First-principles data

LDA run on Mg3AgCu2 [P-3m1] finished: density of states within about 0.2 eV of the Fermi energy = 0.297 states/eV per atom
PET-OMAD-S (machine-learned potential) run on Ca2AsI [R-3m, rhombohedral] (remark: without LO-TO splitting) finished: highest-frequency Γ mode without LO–TO splitting = 220 cm-1
PBE0 run on SnPtS2Se2 [C2/m], +1.6% uniaxial strain along [001], other dimensions held finished: calculated band gap Eg = 1.66 eV
r2SCAN run on FeCo2Ge [P4/mmm, tetragonal] finished: density of states within about 0.4 eV of the Fermi energy = 0.272 states/eV per atom, spin polarization P close to the Fermi level = 15.27 %, max. Γ phonon freq. (computed cell) = 298.5 cm-1, maximum atom-resolved spin moment = 3.140 Bohr magnetons
HSE06 run on CsNaPdH2 [I4mm, tetragonal] finished: calculated minimum vertical band gap = 1.614 eV
LDA run on InSbS3 [Cmc2_1, orthorhombic] finished: calculated minimum vertical band gap = 1.111 eV
PBEsol run on NiCuP2 [P-3m1, trigonal] (remark: without LO-TO splitting) finished: highest-frequency Γ mode without LO–TO splitting = 318 cm-1
HSE06 run on VCu3 [Fm-3m, cubic] finished: lowest zone-center optical phonon frequency (negative if imaginary) = 177.1 cm-1
HSE12s run on VInSbF6 [P3, trigonal] finished: calculated band gap Eg = 3.03 eV
PBEsol run on Mo2NbIr [P4_2/mmc, tetragonal] finished: calculated band gap Eg = 0.00 eV
MACE-MPA-0 (machine-learned potential) run on SnGe3 [R-3m] (remark: without LO-TO splitting) finished: highest-frequency Γ mode without LO–TO splitting = 252 cm-1
rev-vdW-DF2 run on Ba2SrSc [F-43m, cubic] finished: calculated band gap Eg = 0.00 eV
LDA run on Hf3NbN4 [P-6m2] finished: calculated band gap Eg = 0.00 eV
r2SCAN run on Zr2CrFe3 [R-3m, rhombohedral] (remark: not the ground state; doubtful) finished: density of states within about 0.4 eV of the Fermi energy = 0.992 states/eV per atom, spin polarization P close to the Fermi level = -4.34 %, max. Γ phonon freq. (computed cell) = 316.7 cm-1, maximum atom-resolved spin moment = 2.505 Bohr magnetons
HSE06 run on Li2AcBSe2S2 [Fmm2, orthorhombic] (remark: doubtful: it includes the strain energy of another functional's geometry) finished: energy relative to the composition-weighted average of Li2AcBS4 and Li2AcBSe4 in their I-42m forms = 2.310 meV/atom
r2SCAN run on FeCo3Pd2 [P2/m], on the lattice of FeCo3Ni2 finished: density of states within about 0.2 eV of the Fermi energy = 0.655 states/eV per atom, spin polarization P close to the Fermi level = -64.45 %, maximum atom-resolved spin moment = 2.910 Bohr magnetons